Relaxed structures from a DFT study of V on Pt's site at the 1/2⟨110⟩ 60° dislocation in Pt (Fm-3m)

They can include metastable forms and reference structures, such as a clean host or a free molecule. Learned potentials proposed many of the starting structures, and made any amorphous part.

The defect in the dipole's cell (Pt629V), relaxed in PBEsol with the first 423 atoms held:
630
Lattice="42.2779 0 -0.6929 1.1936 27.1104 0.6847 0 0 8.3149" pbc="T T T"
Pt 19.886 1.14 -0.294
Pt 26.504 3.087 -0.287
Pt 40.86 10.074 -0.264
Pt 42.398 12.442 -0.335
Pt 14.929 1.365 -0.198
Pt 28.166 5.28 -0.194
Pt 23.306 5.441 -0.23
Pt 25.012 7.633 -0.173
Pt 39.349 7.726 -0.17
Pt 31.406 2.979 -0.138
Pt 41.211 3.319 -0.053
Pt 33.006 5.25 -0.098
Pt 37.839 5.403 -0.083
Pt 29.799 7.508 -0.136
Pt 34.577 7.553 -0.115
Pt 39.685 1.034 0.012
Pt 36.293 3.096 -0.031
Pt 6.497 8.136 0.16
Pt 19.104 19.406 0.208
Pt 3.283 10.302 0.276
Pt 1.832 7.935 0.397
Pt 19.376 26.111 0.375
Pt 3.902 3.552 0.641
Pt 0.425 5.613 0.55
Pt 2.385 1.282 0.67
Pt 5.384 5.79 0.67
Pt 7.409 1.505 0.841
Pt 42.799 23.824 0.782
Pt 39.347 25.862 0.753
Pt 22.359 1.022 1.047
Pt 17.409 1.259 1.143
Pt 24.053 3.176 1.091
Pt 40.049 12.33 1.115
Pt 41.607 14.702 1.062
Pt 12.444 1.446 1.191
Pt 28.954 3.017 1.151
Pt 19.124 3.394 1.151
Pt 9.064 3.68 1.159
Pt 30.59 5.237 1.244
Pt 25.738 5.352 1.16
Pt 20.866 5.542 1.173
Pt 15.929 5.752 1.247
Pt 27.405 7.556 1.227
Pt 22.625 7.728 1.214
Pt 41.734 7.829 1.162
Pt 38.498 9.97 1.181
Pt 33.849 3.011 1.324
Pt 14.135 3.605 1.255
Pt 35.419 5.313 1.308
Pt 40.266 5.507 1.277
Pt 10.762 5.854 1.346
Pt 32.19 7.507 1.269
Pt 36.963 7.631 1.253
Pt 17.899 7.949 1.26
Pt 13.284 8.148 1.343
Pt 19.616 10.17 1.302
Pt 37.2 0.908 1.405
Pt 42.171 1.156 1.377
Pt 38.747 3.204 1.353
Pt 8.763 8.133 1.436
Pt 14.958 10.408 1.369
Pt 21.236 12.392 1.36
Pt 16.558 12.638 1.411
Pt 2.049 26.11 1.411
Pt 7.009 26.345 1.436
Pt 10.299 10.499 1.458
Pt 11.866 12.784 1.473
Pt 18.149 14.861 1.467
Pt 13.451 15.044 1.499
Pt 8.742 15.061 1.545
Pt 15.062 17.283 1.539
Pt 10.327 17.362 1.539
Pt 7.154 19.589 1.536
Pt 3.893 21.74 1.505
Pt 8.726 21.892 1.52
Pt 5.439 24.047 1.453
Pt 5.625 10.413 1.583
Pt 7.17 12.741 1.56
Pt 4.032 14.919 1.631
Pt 5.595 17.263 1.58
Pt 2.381 19.417 1.591
Pt 16.719 19.502 1.596
Pt 11.931 19.631 1.558
Pt 13.566 21.857 1.617
Pt 10.327 24.161 1.561
Pt 4.186 8.041 1.68
Pt 0.937 10.184 1.742
Pt 2.468 12.557 1.679
Pt 0.869 17.07 1.684
Pt 18.426 21.693 1.653
Pt 20.14 23.853 1.695
Pt 15.229 24.049 1.711
Pt 21.849 25.993 1.715
Pt 11.971 26.372 1.709
Pt 16.908 26.219 1.792
Pt 2.878 5.714 1.933
Pt 1.406 3.435 2.005
Pt 4.893 1.414 2.082
Pt 41.839 25.987 2.124
Pt 6.46 3.672 2.175
Pt 42.273 19.314 2.337
Pt 42.398 12.442 2.437
Pt 19.886 1.14 2.478
Pt 9.943 1.492 2.474
Pt 26.504 3.087 2.484
Pt 21.594 3.28 2.498
Pt 23.306 5.441 2.541
Pt 40.859 10.074 2.507
Pt 14.929 1.365 2.573
Pt 31.406 2.979 2.634
Pt 16.637 3.508 2.587
Pt 28.166 5.28 2.577
Pt 18.411 5.65 2.59
Pt 8.079 5.824 2.644
Pt 29.799 7.508 2.636
Pt 25.012 7.633 2.599
Pt 39.349 7.726 2.602
Pt 20.252 7.835 2.617
Pt 36.293 3.096 2.741
Pt 41.211 3.319 2.719
Pt 11.615 3.668 2.662
Pt 33.006 5.25 2.674
Pt 37.839 5.403 2.688
Pt 13.394 5.828 2.683
Pt 34.577 7.553 2.657
Pt 15.576 8.061 2.684
Pt 21.955 10.049 2.667
Pt 17.285 10.295 2.717
Pt 39.685 1.034 2.783
Pt 11.017 8.177 2.773
Pt 12.629 10.482 2.798
Pt 18.898 12.518 2.77
Pt 14.214 12.732 2.826
Pt 2.986 23.939 2.84
Pt 4.534 26.236 2.789
Pt 6.497 8.136 2.932
Pt 7.97 10.47 2.898
Pt 9.519 12.784 2.899
Pt 15.803 14.967 2.87
Pt 11.096 15.078 2.904
Pt 17.423 17.193 2.923
Pt 7.96 17.331 2.938
Pt 12.695 17.344 2.923
Pt 4.767 19.512 2.939
Pt 9.541 19.634 2.925
Pt 1.466 21.637 2.916
Pt 6.312 21.83 2.886
Pt 11.142 21.902 2.95
Pt 7.883 24.131 2.87
Pt 9.486 26.403 2.935
Pt 3.283 10.302 3.048
Pt 4.817 12.664 3.001
Pt 6.387 15.004 2.968
Pt 3.231 17.173 3.01
Pt 19.104 19.406 2.98
Pt 14.325 19.58 2.967
Pt 15.994 21.783 3.035
Pt 12.779 24.121 3.044
Pt 1.679 14.814 3.077
Pt 17.681 23.958 3.103
Pt 19.376 26.111 3.147
Pt 1.832 7.935 3.169
Pt 14.443 26.308 3.173
Pt 0.425 5.613 3.322
Pt 2.385 1.282 3.441
Pt 3.902 3.552 3.412
Pt 5.385 5.79 3.442
Pt 39.347 25.862 3.524
Pt 7.409 1.505 3.613
Pt 42.799 23.824 3.553
Pt 22.359 1.022 3.818
Pt 41.607 14.702 3.833
Pt 17.409 1.259 3.915
Pt 28.954 3.017 3.923
Pt 24.053 3.176 3.863
Pt 19.124 3.394 3.923
Pt 9.064 3.68 3.931
Pt 25.738 5.352 3.931
Pt 20.866 5.543 3.944
Pt 41.734 7.829 3.933
Pt 40.049 12.33 3.886
Pt 12.444 1.446 3.963
Pt 14.135 3.605 4.027
Pt 30.59 5.237 4.016
Pt 40.266 5.507 4.048
Pt 15.929 5.752 4.018
Pt 32.19 7.507 4.04
Pt 27.405 7.556 3.998
Pt 36.963 7.631 4.025
Pt 22.625 7.728 3.986
Pt 17.9 7.949 4.032
Pt 38.498 9.97 3.953
Pt 42.171 1.156 4.149
Pt 33.849 3.011 4.096
Pt 38.747 3.204 4.125
Pt 35.419 5.313 4.079
Pt 10.763 5.854 4.118
Pt 13.284 8.148 4.114
Pt 19.616 10.17 4.074
Pt 14.958 10.408 4.14
Pt 21.236 12.392 4.132
Pt 37.2 0.908 4.177
Pt 8.763 8.133 4.208
Pt 10.299 10.499 4.23
Pt 16.558 12.638 4.183
Pt 11.866 12.784 4.245
Pt 18.149 14.861 4.239
Pt 5.439 24.047 4.225
Pt 2.049 26.11 4.182
Pt 7.009 26.345 4.208
Pt 7.17 12.741 4.331
Pt 13.451 15.044 4.271
Pt 8.742 15.061 4.316
Pt 15.062 17.283 4.311
Pt 10.327 17.362 4.311
Pt 7.153 19.589 4.308
Pt 11.931 19.631 4.33
Pt 3.893 21.74 4.277
Pt 8.726 21.892 4.292
Pt 10.327 24.161 4.332
Pt 5.625 10.413 4.355
Pt 2.468 12.557 4.45
Pt 4.032 14.919 4.403
Pt 5.595 17.263 4.352
Pt 2.381 19.417 4.362
Pt 16.719 19.502 4.367
Pt 18.426 21.693 4.425
Pt 13.566 21.857 4.389
Pt 4.186 8.041 4.452
Pt 0.937 10.184 4.514
Pt 0.869 17.07 4.456
Pt 20.14 23.853 4.467
Pt 15.229 24.049 4.482
Pt 21.849 25.992 4.487
Pt 11.971 26.372 4.48
Pt 16.908 26.219 4.564
Pt 2.878 5.714 4.705
Pt 1.406 3.435 4.777
Pt 4.894 1.414 4.854
Pt 6.46 3.672 4.947
Pt 41.839 25.987 4.895
Pt 42.273 19.314 5.109
Pt 19.886 1.14 5.25
Pt 9.943 1.492 5.246
Pt 42.398 12.442 5.208
Pt 14.929 1.365 5.345
Pt 26.504 3.087 5.256
Pt 21.594 3.28 5.27
Pt 28.166 5.28 5.349
Pt 23.306 5.441 5.313
Pt 40.859 10.074 5.279
Pt 31.406 2.979 5.406
Pt 16.638 3.508 5.359
Pt 11.615 3.668 5.433
Pt 33.006 5.25 5.445
Pt 18.412 5.65 5.362
Pt 8.079 5.824 5.416
Pt 29.799 7.508 5.408
Pt 25.012 7.633 5.37
Pt 34.577 7.553 5.428
Pt 39.349 7.726 5.373
Pt 20.252 7.835 5.389
Pt 21.955 10.049 5.439
Pt 36.293 3.096 5.513
Pt 41.211 3.319 5.491
Pt 37.839 5.403 5.46
Pt 13.394 5.828 5.455
Pt 15.576 8.061 5.456
Pt 11.017 8.177 5.545
Pt 17.285 10.295 5.489
Pt 18.898 12.518 5.542
Pt 39.685 1.034 5.555
Pt 12.629 10.482 5.569
Pt 14.214 12.732 5.597
Pt 15.803 14.967 5.641
Pt 2.986 23.939 5.612
Pt 7.883 24.131 5.642
Pt 4.534 26.236 5.56
Pt 6.497 8.136 5.703
Pt 7.97 10.47 5.67
Pt 9.519 12.784 5.67
Pt 6.387 15.004 5.739
Pt 11.096 15.078 5.675
Pt 17.423 17.193 5.695
Pt 7.96 17.331 5.71
Pt 12.695 17.344 5.695
Pt 4.767 19.512 5.711
Pt 9.541 19.634 5.697
Pt 14.325 19.58 5.739
Pt 1.465 21.637 5.688
Pt 6.312 21.83 5.658
Pt 11.142 21.902 5.722
Pt 9.486 26.403 5.706
Pt 3.283 10.302 5.819
Pt 4.817 12.664 5.772
Pt 1.679 14.814 5.848
Pt 3.231 17.173 5.782
Pt 19.104 19.406 5.751
Pt 15.994 21.783 5.807
Pt 12.779 24.121 5.815
Pt 1.832 7.935 5.94
Pt 17.68 23.958 5.875
Pt 19.376 26.111 5.919
Pt 14.443 26.308 5.944
Pt 0.425 5.613 6.093
Pt 2.385 1.282 6.213
Pt 3.902 3.552 6.184
Pt 5.385 5.79 6.213
Pt 42.799 23.824 6.325
Pt 39.347 25.862 6.296
Pt 7.409 1.505 6.384
Pt 22.359 1.022 6.59
Pt 24.053 3.176 6.634
Pt 41.607 14.702 6.605
Pt 17.409 1.259 6.687
Pt 12.444 1.446 6.735
Pt 28.954 3.017 6.695
Pt 19.124 3.394 6.695
Pt 9.064 3.68 6.702
Pt 25.738 5.352 6.703
Pt 20.866 5.543 6.716
Pt 41.734 7.829 6.705
Pt 38.498 9.97 6.725
Pt 40.049 12.33 6.658
Pt 14.135 3.605 6.798
Pt 30.59 5.237 6.788
Pt 40.266 5.507 6.82
Pt 15.929 5.752 6.79
Pt 32.19 7.507 6.812
Pt 27.405 7.556 6.77
Pt 36.963 7.631 6.797
Pt 22.625 7.728 6.758
Pt 17.9 7.949 6.803
Pt 19.616 10.17 6.846
Pt 37.2 0.908 6.948
Pt 42.171 1.156 6.921
Pt 33.849 3.011 6.867
Pt 38.747 3.204 6.897
Pt 35.419 5.313 6.851
Pt 10.762 5.854 6.889
Pt 13.284 8.148 6.886
Pt 14.958 10.408 6.912
Pt 21.236 12.392 6.904
Pt 8.763 8.133 6.98
Pt 10.299 10.499 7.002
Pt 16.558 12.638 6.954
Pt 11.866 12.784 7.017
Pt 18.149 14.861 7.011
Pt 13.451 15.044 7.042
Pt 3.893 21.74 7.048
Pt 5.439 24.047 6.996
Pt 2.049 26.11 6.954
Pt 7.009 26.345 6.979
Pt 5.625 10.413 7.126
Pt 7.17 12.741 7.103
Pt 8.742 15.061 7.088
Pt 5.595 17.263 7.123
Pt 15.062 17.283 7.083
Pt 10.327 17.362 7.083
Pt 2.381 19.417 7.134
Pt 16.719 19.502 7.139
Pt 7.153 19.589 7.08
Pt 11.931 19.631 7.101
Pt 8.726 21.892 7.063
Pt 10.327 24.161 7.104
Pt 4.186 8.041 7.224
Pt 2.468 12.557 7.222
Pt 4.032 14.919 7.174
Pt 0.869 17.07 7.227
Pt 18.426 21.693 7.196
Pt 13.566 21.857 7.16
Pt 20.14 23.853 7.239
Pt 0.937 10.184 7.286
Pt 15.229 24.049 7.254
Pt 21.849 25.992 7.259
Pt 16.908 26.219 7.336
Pt 11.971 26.372 7.252
Pt 1.406 3.435 7.549
Pt 2.878 5.714 7.477
Pt 4.893 1.414 7.625
Pt 6.46 3.672 7.718
Pt 41.839 25.987 7.667
Pt 42.273 19.314 7.88
Pt 9.943 1.492 8.018
Pt 21.594 3.28 8.042
Pt 16.637 3.508 8.131
Pt 18.411 5.65 8.134
Pt 11.615 3.668 8.205
Pt 8.079 5.824 8.187
Pt 13.393 5.828 8.227
Pt 20.252 7.835 8.16
Pt 15.576 8.061 8.227
Pt 21.955 10.049 8.211
Pt 11.017 8.177 8.317
Pt 17.285 10.295 8.261
Pt 12.629 10.482 8.341
Pt 18.898 12.518 8.314
Pt 4.533 26.236 8.332
Pt 7.97 10.47 8.442
Pt 14.214 12.732 8.369
Pt 9.519 12.784 8.442
Pt 15.803 14.967 8.413
Pt 11.096 15.078 8.447
Pt 6.312 21.83 8.429
Pt 2.986 23.939 8.384
Pt 7.883 24.131 8.414
Pt 4.817 12.664 8.544
Pt 6.387 15.004 8.511
Pt 17.423 17.193 8.467
Pt 7.96 17.331 8.482
Pt 12.695 17.344 8.467
Pt 4.767 19.512 8.483
Pt 9.541 19.634 8.468
Pt 14.325 19.58 8.511
Pt 1.465 21.637 8.46
Pt 11.142 21.902 8.493
Pt 9.485 26.403 8.478
Pt 1.679 14.814 8.62
Pt 3.231 17.173 8.554
Pt 15.994 21.783 8.578
Pt 17.68 23.958 8.647
Pt 12.779 24.121 8.587
Pt 14.443 26.308 8.716
Pt 24.828 0.915 -0.368
Pt 29.763 0.762 -0.282
Pt 39.258 14.589 -0.259
Pt 36.134 9.881 -0.16
Pt 37.695 12.227 -0.21
Pt 31.402 9.785 -0.119
Pt 26.669 9.853 -0.117
Pt 28.28 12.106 -0.078
Pt 32.985 12.09 -0.123
Pt 29.865 14.389 -0.052
Pt 34.556 14.408 -0.136
Pt 31.43 16.703 -0.056
Pt 34.723 0.799 -0.013
Pt 23.578 12.271 -0.045
Pt 25.174 14.495 0.01
Pt 28.47 19 0.042
Pt 20.492 14.74 0.061
Pt 26.774 16.734 0.052
Pt 22.113 16.962 0.119
Pt 23.827 19.184 0.161
Pt 25.814 21.381 0.172
Pt 20.868 21.592 0.249
Pt 27.611 23.528 0.165
Pt 29.3 25.68 0.239
Pt 32.666 23.446 0.269
Pt 22.615 23.739 0.269
Pt 24.329 25.875 0.277
Pt 34.322 25.638 0.584
Pt 36.343 21.348 0.759
Pt 37.828 23.591 0.781
Pt 41.306 21.531 0.87
Pt 27.293 0.824 1.027
Pt 39.895 19.21 1.014
Pt 38.443 16.845 1.141
Pt 35.34 12.139 1.226
Pt 36.907 14.483 1.193
Pt 32.243 0.735 1.26
Pt 29.035 9.798 1.27
Pt 33.769 9.808 1.252
Pt 24.307 9.941 1.27
Pt 30.633 12.07 1.288
Pt 25.927 12.168 1.324
Pt 32.209 14.358 1.298
Pt 33.749 16.678 1.292
Pt 35.211 19.003 1.254
Pt 27.516 14.406 1.369
Pt 22.831 14.613 1.422
Pt 29.092 16.655 1.401
Pt 30.693 18.932 1.376
Pt 24.442 16.838 1.475
Pt 19.772 17.082 1.526
Pt 26.144 19.071 1.514
Pt 28.335 21.295 1.5
Pt 30.119 23.439 1.532
Pt 21.471 19.297 1.575
Pt 33.658 21.306 1.574
Pt 23.319 21.484 1.602
Pt 25.101 23.624 1.603
Pt 26.811 25.767 1.622
Pt 31.783 25.634 1.724
Pt 35.264 23.467 2.022
Pt 36.834 25.728 2.111
Pt 40.325 23.709 2.187
Pt 38.853 21.432 2.256
Pt 24.828 0.914 2.404
Pt 40.79 16.96 2.447
Pt 29.761 0.761 2.49
Pt 39.258 14.588 2.513
Pt 37.545 19.102 2.494
Pt 36.133 9.879 2.612
Pt 37.695 12.226 2.561
Pt 34.552 14.4 2.635
Pt 36.095 16.734 2.607
Pt 31.401 9.777 2.654
Pt 26.668 9.853 2.654
Pt 28.28 12.096 2.695
Pt 32.989 12.065 2.65
Pt 23.579 12.271 2.726
Pt 29.865 14.355 2.723
Pt 31.423 16.638 2.739
Pt 34.719 0.796 2.757
Pt 25.17 14.496 2.783
Pt 20.491 14.739 2.832
Pt 26.764 16.728 2.827
Pt 28.448 18.98 2.841
Pt 32.928 19.001 2.762
Pt 30.963 21.238 2.827
Pt 22.111 16.959 2.891
Pt 23.81 19.182 2.935
Pt 25.794 21.378 2.945
Pt 27.603 23.522 2.936
Pt 20.864 21.591 3.021
Pt 32.649 23.437 3.042
Pt 22.612 23.739 3.041
Pt 29.291 25.684 3.014
Pt 24.328 25.873 3.049
Pt 34.311 25.631 3.353
Pt 36.355 21.345 3.529
Pt 41.306 21.531 3.641
Pt 37.828 23.592 3.552
Pt 27.293 0.825 3.8
Pt 39.895 19.209 3.787
Pt 38.442 16.844 3.912
Pt 32.243 0.735 4.03
Pt 29.035 9.797 4.043
Pt 33.769 9.808 4.029
Pt 24.306 9.941 4.042
Pt 35.34 12.14 3.998
Pt 36.907 14.482 3.962
Pt 35.214 19.003 4.021
Pt 30.633 12.067 4.063
Pt 25.927 12.168 4.097
Pt 27.516 14.408 4.142
Pt 32.209 14.359 4.069
Pt 33.748 16.682 4.073
Pt 22.832 14.615 4.195
Pt 29.093 16.658 4.168
Pt 30.685 18.941 4.225
Pt 24.444 16.841 4.251
Pt 19.773 17.082 4.298
Pt 26.152 19.073 4.276
Pt 28.338 21.295 4.275
Pt 33.69 21.306 4.336
Pt 30.116 23.433 4.314
Pt 21.473 19.299 4.351
Pt 23.322 21.485 4.376
Pt 25.101 23.624 4.376
Pt 26.81 25.767 4.394
Pt 31.783 25.633 4.494
Pt 35.276 23.474 4.793
Pt 36.838 25.731 4.881
Pt 38.856 21.429 5.029
Pt 40.326 23.709 4.958
Pt 24.828 0.915 5.176
Pt 40.79 16.96 5.218
Pt 29.763 0.762 5.261
Pt 37.696 12.227 5.333
Pt 39.258 14.589 5.284
Pt 37.535 19.105 5.267
Pt 31.402 9.784 5.427
Pt 26.67 9.853 5.426
Pt 36.134 9.881 5.385
Pt 32.985 12.088 5.423
Pt 34.555 14.408 5.405
Pt 36.102 16.738 5.376
Pt 34.724 0.799 5.529
Pt 28.28 12.105 5.469
Pt 23.578 12.272 5.497
Pt 29.865 14.383 5.499
Pt 31.425 16.694 5.535
Pt 25.174 14.497 5.556
Pt 20.492 14.74 5.604
Pt 26.779 16.737 5.601
Pt 32.897 19.033 5.577
Pt 31.051 21.199 5.62
Pt 22.114 16.964 5.663
Pt 28.48 19.011 5.653
Pt 23.831 19.186 5.706
Pt 25.821 21.383 5.719
Pt 27.611 23.529 5.708
Pt 20.869 21.593 5.794
Pt 32.674 23.448 5.809
Pt 22.615 23.74 5.814
Pt 29.3 25.678 5.785
Pt 24.33 25.875 5.821
Pt 34.324 25.641 6.125
Pt 36.358 21.351 6.301
Pt 37.835 23.594 6.323
Pt 41.306 21.531 6.413
Pt 27.296 0.825 6.571
Pt 39.893 19.21 6.559
Pt 36.908 14.485 6.735
Pt 38.443 16.847 6.684
Pt 32.246 0.738 6.803
Pt 29.036 9.801 6.814
Pt 33.768 9.815 6.798
Pt 24.305 9.938 6.814
Pt 30.632 12.081 6.834
Pt 35.34 12.144 6.769
Pt 32.208 14.385 6.842
Pt 33.771 16.684 6.837
Pt 35.211 19.012 6.792
Pt 25.922 12.159 6.867
Pt 27.518 14.413 6.912
Pt 29.121 16.728 6.945
Pt 22.832 14.615 6.966
Pt 24.446 16.84 7.019
V 30.678 18.904 6.95
Pt 28.389 21.329 7.047
Pt 19.773 17.083 7.069
Pt 26.156 19.076 7.051
Pt 21.476 19.3 7.12
Pt 33.69 21.328 7.116
Pt 23.331 21.485 7.146
Pt 30.154 23.444 7.081
Pt 25.108 23.627 7.147
Pt 26.814 25.77 7.166
Pt 31.795 25.639 7.267
Pt 35.281 23.48 7.566
Pt 40.326 23.709 7.731
Pt 36.841 25.733 7.654
Pt 38.853 21.43 7.802
Pt 40.791 16.96 7.99
Pt 37.532 19.107 8.04
Pt 36.103 16.739 8.153
Pt 32.897 19.03 8.265
Pt 31.011 21.196 8.337
